Simulation summary

triclinic C9F5N in P-1 / r²SCAN+D3(BJ) / m_e*: 1.68 mₑ
monoclinic Ba3Sc2Bi4 in C2/m, ε_biax = +1.5% in the (100) plane / WC / m_e*: 1.04 mₑ
monoclinic K2CO3 in P2_1/m, at the lattice parameters of Ag2CO3 / DFT (PBEsol) / m_e*: 0.85 mₑ
monoclinic ordered In0.25Sc0.125Al0.625N in Cm / DFT-LDA / m_e*: 0.29 mₑ
orthorhombic ordered Sc0.625Ga0.375N in Cmmm / mBEEF / m_e*: 0.35 mₑ
NaAg2TlSe2 in P-3m1 / r2SCAN meta-GGA (remark: doubtful: the gap is so narrow that the bands may be inverted) / m_e*: 0.05 mₑ
rhombohedral Ga2B2P3Sb in R3m / HSE06 hybrid DFT (remark: doubtful) / m_e*: 0.34 mₑ
BaPbIn4O8 in Pm / vdW-DF3-opt2 / m_e*: 0.54 mₑ
monoclinic NiPdSn2S6 in Cm / rev-vdW-DF2 / m_e*: 0.43 mₑ
tetragonal ordered Mg0.5Zn0.5PbSe2 in I-4 / HSE06 hybrid DFT / m_e*: 0.45 mₑ
triclinic C14H26PdO6 in P-1 / vdW-DF2 (remark: doubtful) / m_e*: 5.86 mₑ
rhombohedral Cd5Zn2Se7 in R3m, ε_biax = +1% in the (0001) plane / r2SCAN meta-GGA / m_e*: 0.10 mₑ
cubic Ne in Im-3m, ε_biax = +2% in the (001) plane / rVV10 / m_e*: 0.75 mₑ [experiment: unstrained Ne (solid, Fm-3m): electron mass 0.5 m_e (from Wannier series of methyl iodide impurity, impurity absorption spectra)]
orthorhombic La3TiO4Cl5 in Pnma / r²SCAN+D3(BJ) / m_e*: 2.35 mₑ
tetragonal AgReO4 in I4_1cd / rev-vdW-DF2 / m_e*: 3.54 mₑ
cubic BiTlF6 in Fm-3m / r2SCAN meta-GGA / m_e*: 0.43 mₑ
monoclinic ordered GeS0.25Se0.75 in Pm / mBJ / m_e*: 0.29 mₑ
orthorhombic SnO in Pca2_1, uniaxial [100] strain of +3% / SCAN+rVV10 / m_e*: 0.53 mₑ
Ca2SnSe4 in Cmmm / DFT-LDA (remark: doubtful: the gap is so narrow that the bands may be inverted) / m_e*: 0.13 mₑ
Mg4SnO5 in I4 / vdW-DF-cx / m_e*: 0.72 mₑ
Rb2UO4 in I4/mmm / rVV10+U / m_e*: 2.13 mₑ
GeC in P3m1 / DFT (PBEsol) (remark: doubtful: the result may have an error that comes from the set-up or the analysis) / m_e*: 0.48 mₑ
C4H9N7 in P21/m, at 8 GPa / PBEsol+D3 / m_e*: 2.41 mₑ
Cu4ZnCdSi2S4Se4 in P1, +1% uniaxial strain along [010], other dimensions held / r2SCAN meta-GGA / m_e*: 0.17 mₑ